ordered Mg0.25Cd0.25Zn0.5O (P3m1) / GGA-PBE / E_f -1.60 eV/atom
NaLaZr2O6 (Pmm2) / GGA-PBEsol / E_f -3.26 eV/atom
GaBAs2 (P-4m2) / r2SCAN+D4 / E_f -0.09 eV/atom
ordered In0.25Ga0.75Te (P3m1) / r2SCAN+rVV10+SOC / E_f -0.40 eV/atom
InGa3Al2Sb6 (P3m1) / WC / E_f -0.10 eV/atom
ordered Ge0.5Si2.5N4 (I-4) / rev-vdW-DF2 (remark: doubtful: it includes the strain energy of another functional's geometry) / E_f -0.97 eV/atom
ordered Cd0.5Hg0.25Zn0.25Se (Cm) / r2SCAN+D3(BJ) (remark: doubtful: it includes the strain energy of another functional's geometry) / E_f -0.61 eV/atom
HfTi4Nb2N7 (R3m) / GGA-PBE / E_f -1.48 eV/atom